DFT results

amorphous SiO2 surface with 4.1 OH groups per nm², band of the symmetric C-H stretch of CH3 bonded to C (the lower in wavenumber of 2 such; one mode per cell) at the reacting site before the step (O)2Hf(NEtMe)2* + H2O → (O)2Hf(NEtMe)(OH)* + HNEtMe (earlier: Hf(NEtMe)4 binds at O-H and loses NEtMe as HNEtMe, then the grafted group loses NEtMe as HNEtMe to another O-H), computational cell 1.5 nm² in area by r2SCAN+rVV10 (remark: not checked against measurements; one small patch, and a learned potential made the glass) => out-of-plane IR intensity per cell 11 km/mol